Calculated properties

Co1 F6 W1 [No. 148], constrained to the MnWF$_{6}$ lattice
functional: DFT-r2SCAN
remark: doubtful: it relaxed to a cell whose proportions differ from the given one's by over 8%; without LO-TO splitting
ω$_{max}$(Γ): 591 cm⁻¹

RuRh3 [P4/mmm]
functional: DFT (LDA)
remark: doubtful: it includes the strain energy of another functional's geometry
ΔH$_{f}$: 0.03 eV per atom

ordered K$_{0.5}$Na$_{0.5}$CaBr$_{3}$ [No. 146]
functional: MACE-MPA-0+D3(BJ) (machine-learned potential)
incompressibility: 22 GPa

Sc2Ag2C [R-3m]
functional: DFT-PBEsol
ab-plane ρ × λ: 14.46 10⁻¹⁶ Ω m²
bulk resistivity × MFP, c direction: 38.60 10⁻¹⁶ Ω m²
Voigt-Reuss-Hill Poisson ratio ν$_{VRH}$: 0.322
v$_{L}$ (polycrystal): 4.827 km/s
polycrystalline transverse sound velocity: 2.472 km/s
Debye characteristic temperature from elastic data: 322.3 K

Li2HgTe2 [I4/mmm]
functional: r²SCAN+D3(BJ)
reciprocal of the direction-averaged inverse hole effective mass: 0.465 m_0
median energy of optical excitations: 4.439 eV

C3 N6 Y2 [No. 12]
functional: DFT (LDA)
remark: doubtful
reciprocal of the direction-averaged inverse hole effective mass: 1.487 m_0

Mo5 Y1 [No. 123]
functional: TPSS
electronic density of states near the Fermi level (within about 0.2 eV): 0.791 states/eV per atom

Ag1 Au2 In1 Sn2 [No. 160]
functional: DFT-r2SCAN
electronic density of states near the Fermi level (within about 0.2 eV): 0.306 states/eV per atom
Drude plasma energy ħω_p averaged over directions: 6.198 eV
ab-plane unscreened plasma frequency: 6.269 eV
ω$_{p}$ ∥ c: 6.053 eV
ρ × λ (directional average): 14.14 10⁻¹⁶ Ω m²
ab-plane ρ × λ: 13.67 10⁻¹⁶ Ω m²